DFT results

## bare TiN(100) surface, one impact of a neutral 25 eV Xe atom, incident along the normal, aimed at a point 0.1 Å from the highest Ti atom, on a line that passes 0.10 Å from Ti 0.2 Å below the top and 0.10 Å from N 2.2 Å below the top, slab at 0 K
r2SCAN molecular dynamics results
remark: not checked against measurements; one trajectory, not a mean
kinetic energy of the scattered Xe: 7.29 eV
energy ratio E_1/E_0 of the scattered Xe projectile: 29.2 %
angle of emergence of the backscattered Xe from the normal: 8 deg
deflection angle of the reflected Xe from its incoming direction: 172 deg